First-principles data

* gaseous SnCl2(thf)⁻, doublet, in loosely held pieces, anion of: dichloro(tetrahydrofuran)tin: ωB97X-D3(BJ) shortest Sn-Cl distance 2.481 Å, Sn-O distance 5.206 Å
* gaseous SnCl2(thf), thf: tetrahydrofuran: PBE0-D3(BJ) shortest Sn-Cl distance (centre to ligand) 2.399 Å, longest Sn-Cl distance (centre to ligand) 2.421 Å, Sn-O distance (centre to ligand) 2.333 Å, intrinsic atomic orbital charge on the central Sn 0.75 e, Bader charge on the central Sn 1.25 e
* gaseous SnCl3(acac), name: (acetylacetonato)trichlorotin: ωB97X-D3(BJ) shortest Sn-Cl distance (center to ligand) 2.295 Å, longest Sn-Cl distance (center to ligand) 2.319 Å, shortest Sn-O distance (center to ligand) 2.040 Å, longest Sn-O distance (center to ligand) 2.120 Å, smallest Cl-Sn-Cl angle 98 degrees, largest Cl-Sn-Cl angle 121 degrees
* gaseous SnCl3(NEt2), name: trichloro(diethylamido)tin: ωB97X-D3(BJ) shortest Sn-Cl distance (center to ligand) 2.290 Å, longest Sn-Cl distance (center to ligand) 2.304 Å, Sn-N distance 1.986 Å, smallest Cl-Sn-Cl angle 106 degrees, largest Cl-Sn-Cl angle 108 degrees, smallest Cl-Sn-N angle 109 degrees
* gaseous SnCl2(NCMe)⁻, doublet, in loosely held pieces, anion of: (acetonitrile)dichlorotin: ωB97X-D3(BJ) shortest Sn-Cl distance 2.484 Å, Sn-N distance 6.535 Å
* gaseous SnCl3(OAc)⁻, doublet, anion of: (acetato)trichlorotin: ωB97X-D3(BJ) shortest Sn-Cl distance (center to ligand) 2.399 Å, longest Sn-Cl distance (center to ligand) 2.481 Å, shortest Sn-O distance (center to ligand) 2.091 Å, longest Sn-O distance (center to ligand) 2.668 Å, smallest Cl-Sn-Cl angle 98 degrees, largest Cl-Sn-Cl angle 161 degrees
* gaseous SnCl3(OEt)⁺, doublet, cation of: trichloro(ethoxo)tin: ωB97X-D3(BJ) (remark: the ion is at best metastable) shortest Sn-Cl distance (center to ligand) 2.235 Å, longest Sn-Cl distance (center to ligand) 2.251 Å, Sn-O distance 2.116 Å, smallest Cl-Sn-Cl angle 115 degrees, largest Cl-Sn-Cl angle 119 degrees, smallest Cl-Sn-O angle 99 degrees
* gaseous SnCl3(NSi2H6)⁻, doublet, anion of: trichloro(disilylamido)tin: ωB97X-D3(BJ) shortest Sn-Cl distance (center to ligand) 2.391 Å, longest Sn-Cl distance (center to ligand) 2.496 Å, Sn-N distance 2.050 Å, smallest Cl-Sn-Cl angle 101 degrees, largest Cl-Sn-Cl angle 154 degrees, smallest Cl-Sn-N angle 93 degrees
* gaseous SnCl3(OAc), name: (acetato)trichlorotin: ωB97X-D3(BJ) shortest Sn-Cl distance (center to ligand) 2.282 Å, longest Sn-Cl distance (center to ligand) 2.298 Å, shortest Sn-O distance (center to ligand) 2.082 Å, longest Sn-O distance (center to ligand) 2.261 Å, smallest Cl-Sn-Cl angle 103 degrees, largest Cl-Sn-Cl angle 117 degrees
* gaseous SnCl2(CO)⁻, doublet, in loosely held pieces, anion of: carbonyldichlorotin: ωB97X-D3(BJ) shortest Sn-Cl distance 2.484 Å, Sn-C distance 4.040 Å